Ba2Cu2Cd2Te5 (space group C2/m) was studied in r2SCAN+D3(BJ)-ATM, where its V/N equals 31.1 Å³ per atom.
BaGa$_2$Al$_2$O$_7$ (space group R32) was studied in SevenNet-l3i5 (machine-learned potential), where its V/N equals 18.8 Å³ per atom.
AgCdSbS$_4$ (space group I$\bar{4}$) was studied in EV93, where its average high-frequency dielectric constant equals 5.448 and its mean long-wavelength refractive index equals 2.334.
Au$_3$BiO$_6$ (space group Cmmm) (on the lattice of Cu3BiO6) was studied in HSE06 hybrid DFT, where its calculated band-gap energy equals 0.00 eV.
Ta$_4$Ir$_5$P$_5$ (space group I$\bar{4}$) (at 4 GPa) was studied in r2SCAN meta-GGA, where its calculated band-gap energy equals 1.16 eV.
Within DFT-LDA, L12 FePt3 (space group Pm-3m) (-1.6% biaxial strain in the (001) plane) (remark: not the ground state) is found to have a net magnetization of 1.01 μB per atom. Experimentally, unstrained FePt3 (disordered fcc, Fm-3m) has a saturation moment per atom of 1 μB (disordered by cold working, low temperature).
ScPtCuTl (space group F$\bar{4}$3m) was studied in PET-OMat-S (machine-learned potential) (remark: without LO-TO splitting), where its highest-frequency Γ mode without LO–TO splitting equals 186 1/cm.
Within SevenNet-0+D3(BJ) (machine-learned potential), C$_{11}$H$_{20}$N$_2$S$_3$ (space group P1) is found to have a frequency of the lowest Γ-point optical mode (negative values denote imaginary frequencies) of 52.12 1/cm.
Cu$_3$IrAl$_8$ (space group Pm$\bar{3}$m) was studied in r2SCAN meta-GGA, where its V/N equals 16.1 Å³ per atom.
BaMg$_2$LaFe (space group P4/mmm) was studied in DFT (PBEsol), where its bulk modulus B equals 38 GPa.
Within HSE06 hybrid DFT, cubic K$_2$LiAlH$_6$ is found to have a photon energy at which the absorption coefficient reaches 10 μm⁻¹ of 6.167 eV, a R at 589 nm of 8.332 %, a RI at 589 nm of 1.812, a k at 589 nm of 0.000, a RI at 193 nm of 3.180 and a k at 193 nm of 0.558.
CsGeO6Br (space group P312) was studied in vdW-DF3-opt2 (remark: doubtful), where its harmonic average of the effective mass of holes over crystal directions equals 7.316 m0.
MnFe14Co (space group Cmmm) (+1% uniaxial strain along [100]) was studied in DFT (PBEsol), where its net magnetization equals 2.06 μB per atom.
Within DFT (PBEsol), MgCd$_3$S$_2$Se$_2$ (space group R3m) is found to have a V/N of 20.5 Å³ per atom.
V$_2$TaIr$_9$ (space group P4/mmm) was studied in SevenNet-0 (machine-learned potential) (remark: without LO-TO splitting), where its highest-frequency Γ mode without LO–TO splitting equals 238 1/cm.
Within PET-OMat-S (machine-learned potential), TiNb$_4$ (space group I4/m) (at 1.5 GPa) is found to have a V/N of 17.9 Å³ per atom.